Compound	Symmetry	System	Functional	Remark	Result
an isolated pair of neutral Li and F atoms	-	lowest electronic state found, classical scattering by the repulsive part of the potential, by centre-of-mass energy	scalar-relativistic ωB97M-V	not checked against measurements	momentum-transfer cross section (at 100 eV) 0.959 Å²; momentum-transfer cross section (at 300 eV) 0.392 Å²; momentum-transfer cross section (at 1000 eV) 0.135 Å²; momentum-transfer cross section (at 3000 eV) 0.0403 Å²
clean copper (111) surface	-	reaction C2H3O2* → C2H3O* + O* at a full inhibitor layer of acetic acid (bound by AcOH → C2H3O2* + ½ H2; 6.7 per nm²), 1.48 nm² cell	RPBE//r²SCAN+rVV10	r2SCAN+rVV10 missed its lab check on layers' densities and losses	activation barrier 2.72 eV
CH2CHCCH adsorbate on Ir(211)	-	-	r²SCAN+rVV10//rev-vdW-DF2	the same calculation in rev-vdW-DF2 missed its lab check on binding energies	harmonic free energy of adsorption at 10 Pa (200 °C) -3.29 eV; harmonic free energy of adsorption at 10 Pa (300 °C) -2.97 eV; harmonic free energy of adsorption at 10 Pa (400 °C) -2.66 eV
SiO2 on Si(001)	-	Si atom (bonded to 4 O at 1.61 to 1.63 Å; 3.0 Å from the defect's centre; 5.3 Å into the amorphous SiO2 from the interface) at a Si dangling bond (backed by three O) (charge 0; spin moment 1 μB; 3.1 Å into the amorphous SiO2 from the interface) in a stack	PBEsol ΔSCF on HSE06 geometries	atoms' shifts narrowly missed their lab check; one small model of the interface; the frozen core made Si's shifts 12% too large in test molecules	initial-state part of the Si 2p shift (relative to the same atom without the defect) 0.02 eV; final-state (screening) part of the Si 2p shift (relative to the same atom without the defect) -0.07 eV
TaC (tantalum carbide)	Fm-3m, no. 225	Zn diffusion via vacancies, on C's site, paired with a vacancy of C	RPBE on r²SCAN geometries	not checked against measurements; activation energies built on it missed their lab check	migration barrier (in all three dimensions) 2.91 eV; top of the highest hop in which the guest moves (above the lowest guest-vacancy pair) 2.91 eV
amorphous SiO2 surface with an OH density of 4.1 nm⁻²	-	reaction O-[C5H15N2Si]* + MoCl5 → O-MoCl4* + [C5H15N2Si]Cl at a full inhibitor layer of tris(dimethylamino)(methyl)silane (bound by SiMe(NMe2)3 + H* → SiC5H15N2* + C2H7N; 1.4 per nm²), 1.45 nm² cell, gas at 10 Pa	transition-state theory on r²SCAN+rVV10	not checked against measurements; one patch of a glass that a learned potential made; the adsorbed precursor is ionized, so this holds only at about one per cell; the slab has a lower form; with estimated vibrations	log10 of the net rate per site in s⁻¹, ignoring competing reactions (250 °C) -11.6; log10 of the net rate per site in s⁻¹, ignoring competing reactions (400 °C) -9.1; log10 of the net rate per site in s⁻¹, ignoring competing reactions (550 °C) -7.5
pseudomorphic Os/Au(110)	-	1 monolayer	r²SCAN+rVV10	includes a change of the substrate itself	work function 4.74 eV; shortest distance from the first layer to substrate Au 2.67 Å; Bader charge per atom of the first layer 0.24 e; magnitude of the top layer's Hirshfeld spin moment per atom 1.98 μB; top layer's d-band centre relative to the Fermi level -1.32 eV
Zr-doped wurtzite AlN with Zr on 6.25% of cation sites and charge-compensating vacancies on 2.08% of cation sites	-	(0001) film at +1% biaxial strain, one quasi-random Al44Zr3N48 cell	r²SCAN+rVV10	-	mean Bader charge of Al 2.50 e; mean Bader charge of Zr 2.32 e; mean Bader charge of N -2.43 e
(100)-oriented TiO2/SnO2 superlattice in the rutile structure	-	2 and 2 cation planes in turn, stress-free, space group Pc, the ideal rutile cell's axes	PBEsol on r²SCAN+rVV10 geometries	not checked against measurements	mean Born effective charge of O along a -2.46 e; mean Born effective charge of O along b -2.56 e; mean Born effective charge of O along c -2.80 e
aqueous-phase ligand exchange [Pd(H2O)4]²⁺ + SO4²⁻ → [Pd(SO4)(H2O)3] + H2O	-	ligand, in any protonation state: sulfate	DLPNO-CCSD(T)/CBS//B3LYP-D4 plus ωB97M-V/SMD solvation with no outer waters	the same calculation in ωB97M-V/SMD missed its lab check; the method's mean absolute error on like measurements is 9.5 log units	log10 of the binding constant at 25 °C 17.7
Ge(SiH3)3–SiH3 molecule in water	-	before any attack on the bond shown by the dash	B3LYP-D4/C-PCM	-	Ge-Si distance (bond to the leaving group) 2.390 Å
AlMe3 adsorbed on fluorinated anatase TiO2(101), with 5.2 terminal F and 5.2 bridging F per nm²	-	coverage 0.86 per nm², intact	RPBE-D3//r²SCAN+rVV10	not checked against measurements; its spin isn't that in which it was relaxed; the gap nearly closes, so it's sensitive to the cell and method; counts from the monomer, though the vapour can be largely dimers; at best metastable, as a reacted form is lower in r2SCAN+rVV10	adsorption energy (negative if bound) -0.68 eV